Simulation summary

formula & case & functional & remark & result \\
\hline
the reaction N2H4* → NH2NH* + H* on Mo(110) precovered with 1.7 PhEt per nm² & 1.75 nm² cell, PhEt: ethylbenzene & RPBE//rev-vdW-DF2 & the search may have missed a lower arrangement of the layer; the clean surface's cell may differ in width & ΔΔE_TS (covered − clean, each vs. gas phase) 0.37 eV \\
AlN(0001), with NH2 on three in four of the top Al atoms and NH3 on the rest & C atom (in CHO2, which has no bond to the surface; bonded to H and 2 O) of reacted HCOOH (split into CHO2 (with no bond to the surface) and H (on N)), coverage 1.00 per nm² & HSE06 ΔSCF on r2SCAN+rVV10 geometries & not checked against measurements; the slab has an unscreened polarization field; other products may be lower & C 1s XPS peak shift on the binding-energy scale (zero at C bonded to H and 2 O in gas-phase HCOOH) -4.09 eV \\
isolated neutral Si–Ca atom pair & lowest-lying state found, measured from the free-atom dissociation limit & scalar-relativistic LDA & not checked against measurements & interaction energy at a separation of 1 Å 77.69 eV; interaction energy at a separation of 1.1 Å 49.54 eV; interaction energy at a separation of 1.2 Å 31.60 eV; interaction energy at a separation of 1.3 Å 20.28 eV; interaction energy at a separation of 1.4 Å 13.11 eV; interaction energy at a separation of 1.5 Å 8.501 eV \\
clean (-111) face of ZrO₂ in the monoclinic phase & C atom (in C4F4; bonded to 2 C, and to Zr of the surface) of reacted hexafluorobutadiene (split into C4F4 (on O and Zr) and 2 × F (on Zr)), 0.75 nm⁻² coverage & PBEsol ΔSCF on r2SCAN+rVV10 geometries & its lab check passed, but had no case like this; other products may be lower; less sure, as electrons probably drifted into a level that the hole pulls down & C 1s XPS peak position on a binding-energy scale zeroed at the adsorbate-free surface's vacuum level and calibrated with one measured line 289.32 eV \\